Calculated properties

[HSE06] Sn2Co4Ru3 (P-3m1) (remark: not the ground state; doubtful: this method may have relaxed the cell to another structure than the given one): formation energy = -0.05 eV/atom
[HSE06] Ni2Au7 (P-31m), uniaxially strained by -0.5% along [1-100]: DOS near E_F (about ±0.2 eV) = 0.386 states/eV per atom, E_strained − E_unstrained = 0.150 meV atom⁻¹, uniaxial stress σ (positive in tension) = -0.543 GPa
[r2SCAN-L] NpMn2 (Fd-3m): DOS near E_F (about ±0.2 eV) = 1.411 states/eV per atom, spin polarization near E_F = 9.86 %, maximum atom-resolved spin moment = 1.705 Bohr magnetons; vs experiment: NpMn2 (Laves phase, Fd-3m): ordered moment 0.3 μB (polycrystal, for Np, 5 K, approximate, in applied field, neutron diffraction)
[r2SCAN+rVV10] VPt2SSe5 (P3m1), spins alternating (0001) planes: DOS near E_F (about ±0.4 eV) = 0.390 states/eV per atom, maximum atom-resolved spin moment = 1.695 Bohr magnetons
[WC] FeAg3F7 (Cmmm), +3.6% shear strain between [100] and [001]: DOS near E_F (about ±0.4 eV) = 0.521 states/eV per atom, spin polarization near E_F = 36.00 %, maximum atom-resolved spin moment = 3.972 Bohr magnetons
[r2SCAN] NaLi2CrO4 (I-42m): maximum atom-resolved spin moment = 0.974 Bohr magnetons
[r2SCAN] Rb3KCd2Pb2 (Pm): Debye temperature derived from elastic moduli = 115.8 K
[PBEsol] Pd3Se4 (Fd-3m): ν_VRH = 0.430, polycrystalline longitudinal sound velocity = 4.089 km/s, speed of sound (shear waves, polycrystal) = 1.434 km/s, Debye temperature derived from elastic moduli = 177.6 K